With LAK ΔSCF on r2SCAN geometries, we obtain for a Zn atom (neighbours O at 1.92, 1.92, 2.04 and 2.22 Å; nearest metal Zn at 2.95 Å) in low-density non-crystalline InGaZnO4 (mass density 5.24 g/cm³) (defect-free, melt-quenched sample 2) (remark: not checked against measurements; a learned potential made the glass) a core-level Zn 2p binding-energy shift (relative to its element's mean in the defect-free film) of 0.14 eV.